Simulation summary

Al2O3 (amorphous, 7.2 surface F per nm²), F atom (bonded to Al of the surface) of reacted XeF2 (split into Xe (with no bond to the surface) and 2 × F (on Al)), 0.90 nm⁻² coverage
functional: r2SCAN ΔSCF on r2SCAN+rVV10 geometries
remark: its lab check passed, but had no case like this; one small patch, and a learned potential made the glass; the surface is metastable, as it has a lower form; other products may be lower
binding energy Eb of the fluorine 1s level with respect to the vacuum level of the surface without adsorbates (calibrated to one measured line): 690.67 eV